First-principles data

Calculations on B20 chromium monogermanide (space group P213, #198) with rSCAN yield a density of states within about 0.2 eV of the Fermi level of 0.537 states/eV per atom, a spin polarisation near the Fermi level of -39.09 % and a largest spin moment on one atom of 2.089 μB.
With EAM (force field), we obtain for Fe3Co3Ni (space group I4mm) an elastic constant C44 of 100.9 GPa, a Poisson's ratio (Hill average) of 0.353, a longitudinal speed of sound in a polycrystal of 4.979 km/s, a transverse speed of sound in a polycrystal of 2.370 km/s and an elastic Debye temperature of 353.3 K.
With HSE06 hybrid DFT, we obtain for KAg3CdC6N6 (space group P312) (+1.5% biaxial strain in the (0001) plane) a calculated band gap of 3.57 eV.
Calculations on C8H19AlCl2N2 (space group P21) with SevenNet-l3i5+D3(BJ) (machine-learned potential) yield a formation energy of -0.33 eV/atom.
Calculations on Ba3Sb2P (space group P-62m, #189) with SCAN (remark: doubtful: it includes the strain energy of another functional's geometry) yield a formation energy of -1.16 eV/atom.
Calculations on Hf2NbGa2 (space group P4/mbm, #127) with PET-OMat-S (machine-learned potential) yield a shear modulus (Hill average) of 69.36 GPa, a Young's modulus (Hill average) of 176.9 GPa, an elastic constant C11 of 222.6 GPa, an elastic constant C12 of 84.51 GPa, an elastic constant C13 of 102.0 GPa and an elastic constant C33 of 167.4 GPa.
With r2SCAN meta-GGA, we obtain for CaAuSb (space group P63mc, #186) (+0.8% biaxial strain in the (10-10) plane) a lattice constant c of 8.163 Å, a density of 7.779 g/cm³, a mean distance to the nearest neighbour of 2.878 Å, a shortest distance from Au to its first shell of neighbours of 2.714 Å, a longest distance from Au to its first shell of neighbours of 3.504 Å and a strain normal to the (10-10) plane of -0.547 %.
Calculations on V3ReS6Se2 (space group Imm2, #44) with HSE06+D3(BJ) yield a magnetic moment of 0.17 μB/atom.
Calculations on ErZrCo2 (space group Fm-3m, #225) (+1.5% biaxial strain in the (110) plane) with r2SCAN meta-GGA yield a calculated band gap of 0.00 eV.
Calculations on CaCuAuSn2 (space group P2/c, #13) with r2SCAN meta-GGA yield a formation energy of -0.42 eV/atom.
Calculations on TaVSi3C5 (space group Cm, #8) with DFT (PBEsol) yield a formation energy of 0.05 eV/atom.
With HSE06 hybrid DFT, we obtain for W2MoVTe8 (space group P3m1, #156) (+1.5% biaxial strain in the (0001) plane) a largest spin moment on one atom of 1.475 μB.
Calculations on Bi2TeO6 (space group Cmce, #64) with MACE-MPA-0 (machine-learned potential) yield a volume of 14.2 Å³/atom.
With DFT (PBEsol), we obtain for Ir2Cu4Al (space group C2/m, #12) a mean distance from the Ir site to its 12 nearest neighbours of 2.636 Å.
Calculations on δ′-dititanium nitride (space group I41/amd, #141) with r2SCAN meta-GGA yield a density of states within about 0.2 eV of the Fermi level of 0.425 states/eV per atom.
With DFT-LDA, we obtain for Cu5Al2 (space group I4/mmm, #139) (at 2.5 GPa) a density of states within about 0.2 eV of the Fermi level of 0.258 states/eV per atom.